1. Y-Ga compound Y2Ga (I4/mmm, #139): r2SCAN cell length a 3.462 Å, c-axis lattice parameter 13.29 Å, mass per unit volume 5.162 g/cm3, mean nearest-neighbour (NN) spacing 3.095 Å
2. BaS2 (barium sulfide) (Immm, #71), +1.2% equibiaxial strain in (010): HSE06 cell length a 5.455 Å, unit-cell parameter b 5.564 Å, c-axis lattice parameter 6.118 Å, mass per unit volume 3.603 g/cm3, mean nearest-neighbour (NN) spacing 2.471 Å, shortest S–neighbor distance in the first coordination shell 2.090 Å [experiment: unstrained BaS2 (YbS2 type, C2/c): density 3.84 g/cm³ (single crystal, X-ray density, X-ray diffraction)]
3. SnGe3 (tin germanide) (R3m, #160), +1.5% equibiaxial strain in (0001): r2SCAN cell length a 4.242 Å, c-axis lattice parameter 20.38 Å, mass per unit volume 5.280 g/cm3, mean nearest-neighbour (NN) spacing 2.525 Å, shortest Sn–neighbor distance in the first coordination shell 2.619 Å, distance from tin to the furthest atom in its first coordination sphere 2.657 Å
4. Pb2SnSTe2 (P3m1, #156), -1.6% equibiaxial strain in (0001): r2SCAN cell length a 4.376 Å, c-axis lattice parameter 11.06 Å, mass per unit volume 7.428 g/cm3, mean nearest-neighbour (NN) spacing 3.081 Å, shortest Te–neighbor distance in the first coordination shell 3.144 Å, distance from tellurium to the furthest atom in its first coordination sphere 3.242 Å